Calculated properties

[r2SCAN + SOC] AgCu2TaSe4 [P-42m]: Seebeck coefficient along a at zero doping and T = 900 K = 72 uV/K, thermopower S (undoped, c direction, 900 K) = 478 uV/K